ωB97M-V/C-PCM//B3LYP-D4 predicts that the aqueous cleavage of the Si-H bond of SiH(SiH3)2-H (a cluster model of silicon) by OH⁻ (2 further explicit waters, etchant at 1 mol/L, associative path) (remark: this method missed its lab check) has a ΔG_RC relative to isolated reactants (T = 25 °C) of 37.1 kJ mol⁻¹, a ΔG_TS1 relative to the sum of the isolated reactants (Si–O bond making, T = 25 °C) of 27.5 kJ mol⁻¹, a Gibbs energy change from the separated reactants to the first intermediate (adduct) at 25 °C of 10.4 kJ mol⁻¹, a Gibbs free energy change at 25 °C from the separated reactants to the second intermediate, with the bond broken and a new group bonded to the central atom of 41.1 kJ mol⁻¹ and a product-complex free energy at 25 °C, referenced to the free reactants of -66.0 kJ mol⁻¹.
harmonic transition-state theory on r²SCAN+rVV10//rev-vdW-DF2 predicts that AlH(CH3)2Cl(ads) → AlH(CH3)2(ads) + Cl(ads) on Al3Sc(111) with mixed Al/Sc termination (remark: the same calculation in rev-vdW-DF2 missed its lab check on barriers; no saddle, as the path falls straight to the products) has a log₁₀ of the forward rate constant k_f (s⁻¹) at 200 °C of 10.6, a log₁₀ of the forward rate constant k_f (s⁻¹) at 300 °C of 10.8, a log₁₀ of the forward rate constant k_f (s⁻¹) at 400 °C of 10.9 and a log10(k_rev/s⁻¹) at 300 °C, per site at unit coverages of 9.4.
DD-r²SCAN predicts that Sb on Hf's site in HfSiO4 (space group I41/amd) (in its lowest form at each charge) (remark: not checked against measurements) has a relaxation volume for q = +1, E_F at the VBM of -5.2 Å3, a V_rel (q = +1, E_F = CBM) of -1.3 Å3, a ∂E^f/∂ε_biax, (001) plane, tensile ε > 0, q = +1, E_F = VBM of 147 meV/% and a first derivative of the defect formation energy with respect to tensile strain, [100] uniaxial stress, q = +1, Fermi level pinned at the top of the valence band of 70 meV/%.
HSE06 predicts that In on B's site in free-standing monolayer h-BN has a thermodynamically stable charge state with the Fermi level at mid-gap of 0.00 e, a highest stable charge state of 0.00 e and a smallest stable q (signed) of -1 e.
r²SCAN-D4//ωB97X-D3(BJ) predicts that the gas-phase dissociative ionization e⁻ + AlCl2(NH3) → AlCl2 + NH3⁺ + 2 e⁻ (remark: not checked against measurements) has a thermodynamic threshold (T = 0 K) of 11.13 eV.
ωB97M-V without VV10//ωB97X-D3(BJ) predicts that gaseous SbMe2(NCO) (name: (isocyanato)dimethylantimony) has a permanent dipole moment (PDM) of 3.90 D.
binary-encounter-Bethe (BEB) theory on Hartree-Fock orbitals with an ωB97M-V threshold gives gaseous Co(NH2)2 (name: diamidocobalt) (remark: not checked against measurements; its ionization threshold is unsure; Hartree-Fock's electronic state may differ from DFT's) a total ionisation cross section σ_ion for 70 eV electrons of 8.34 Å², a total ionisation cross section σ_ion for 100 eV electrons of 8.36 Å², a total ionisation cross section σ_ion for 200 eV electrons of 7.09 Å², a total ionisation cross section σ_ion for 500 eV electrons of 4.49 Å² and a total ionisation cross section σ_ion for 1000 eV electrons of 2.83 Å².
r²SCAN ΔSCF gives a Zn atom (neighbours O at 1.85, 1.92, 2.02 and 2.19 Å; nearest metal Zn at 2.76 Å; 2.3 Å from the defect) at an O vacancy (charge +2; the missing O was bonded to 2 In and 2 Zn; nearest metals In at 2.0 Å, Zn at 2.2 Å, Zn at 2.3 Å, Ga at 3.4 Å and Ga at 3.8 Å) in amorphous InGaZnO4 of low density (5.24 g/cm³) (remark: not checked against measurements; a learned potential made the glass; includes a lasting rearrangement of the glass; without the cell's charged background, about 0.2 eV higher per unit of positive charge) a Zn 2p core-level shift (CLS) from the mean Zn binding energy in the pristine film of 0.82 eV.
r2SCAN gives SnO2 (P42/mnm) with H on 3.12% of the O sites (1.7×10²¹ cm⁻³) (periodic array of neutral dopants, at the undoped r2SCAN lattice, no spin-orbit coupling) (remark: not checked against measurements; the Fermi level is uncertain) an electron Fermi energy referenced to the conduction band edge of 1.056 eV.
r2SCAN predicts that a Ga atom (neighbours O at 1.81, 1.83, 1.83 and 1.92 Å; nearest metal Zn at 3.24 Å; 2.41 Å from the defect) at interstitial H (charge +1; as a hydroxyl; nearest metals Zn at 2.2 Å, Ga at 2.4 Å, In at 2.5 Å, In at 2.8 Å and In at 2.9 Å) in amorphous multicomponent oxide with In, Ga and Zn cations in a mole ratio of 5:1:3 (remark: not checked against measurements; a learned potential made the glass; without the cell's charged background, about 0.2 eV higher per unit of positive charge; with the core hole its sign may differ) has an initial-state Ga 1s binding energy relative to the average for gallium in the defect-free film of -0.13 eV and an initial-state Ga 1s core-level shift (CLS) from the same atom's binding energy in the pristine structure of 0.41 eV.
r²SCAN ΔSCF on r²SCAN+rVV10 geometries predicts that an N atom (in C10H31N5Ta; bonded to 2 C and Ta; one of 4 alike) of reacted Ta(NMe2)5 (turned into C10H31N5Ta (with H from the slab, on O)) on OH-terminated amorphous SiO2 (4.1 OH nm⁻²) (coverage 0.69 per nm²) (remark: its lab check passed, but had no case like this; one small patch, and a learned potential made the glass; the surface is metastable, as it has a lower form; other products may be lower) has a BE(N 1s) relative to E_vac of the surface prior to adsorption (single-line experimental calibration) of 402.74 eV.
transition-state theory on HSE06-D3(BJ)//r²SCAN+rVV10 gives the reaction N-H* + Ru(EtCp)2 → N-Ru(EtCp)* + EtCpH (Ru(EtCp)2 = bis(ethylcyclopentadienyl)ruthenium) at a full inhibitor layer of butylamine (bound by BuNH2 → C4H11N*; 1.7 per nm²) on amorphous Si3N4, surface groups: 4.3 NH2/nm² + 4.3 NH/nm² (1.16 nm² cell, gas at 10 Pa) (remark: not checked against measurements; its edge-sharing tetrahedra may be unusually reactive; one patch of a glass that a learned potential made; the slab has a lower form; with estimated vibrations) an Arrhenius activation energy for desorption of the gaseous product at 250 °C of 0.68 eV and a log10 of the first-order rate constant for desorption of the gaseous product in s⁻¹ at 250 °C of 11.9.
PBEsol on HSE06 geometries gives an O dangling bond (backed by one Si) (charge -1; 3.6 Å into the amorphous SiO2 from the interface; nearest its centre are O at 0.0 Å, Si at 1.5 Å and O at 2.7 Å) in a stack of atomistic model 2 of SiO2 on the (110) surface of silicon (remark: atoms' shifts narrowly missed their lab check; one small model of the interface) an initial-state shift in the 1s binding energy of one oxygen atom caused by the defect centered 0.0 Å away of -3.89 eV, an initial-state shift in the 2p binding energy of one silicon atom caused by the defect centered 1.5 Å away of -2.25 eV, an initial-state O 1s BE shift due to the defect for the atom with the 3rd highest of 3 distinct values 2.7 Å from its center of -1.29 eV, a defect-induced initial-state O 1s binding-energy shift for one atom 2.7 Å from the defect center (2nd highest value among 3 site types at that distance) of -1.19 eV, a change in O 1s binding energy on introducing the defect (initial-state model, single-atom value, highest among 3 kinds of site 2.7 Å from the defect centre) of -1.06 eV and an initial-state shift in the 1s binding energy of one oxygen atom caused by the defect centered 2.8 Å away of -1.26 eV.
rev-vdW-DF2 predicts that CHCHCCH* on Ir(211) has a Bader charge on the adsorbate (net) of -0.53 e, an adsorbate-induced work function change, one adsorbate per 1.09 nm² of -0.51 eV and a highest unscaled harmonic adsorbate frequency ω_max of 3009 1/cm.
HSE06 predicts that Sb on Ge's site in alpha-GeSe (space group Pnma) (remark: this method missed its lab check) has a maximum stable charge state of 1 e and a lowest value of q among the stable charge states of -1 e.
LC-ωPBE gives an O vacancy near the interface of orthorhombic Hf0.5Zr0.5O2(100) on amorphous SiO2 (1.8 Å into the amorphous SiO2 from interface 1, total charge 0, reaction: Si-Si + a free H atom → Si• + H-Si, or a bridge of H) (remark: one path at one site in one model; an end point may not be fully relaxed; may include a change elsewhere in the stack; not checked against measurements) an energy of the initial state relative to the neutral site alone and a free H atom of 0.09 eV and an energy of the transition state relative to the neutral site alone and a free H atom of 0.15 eV.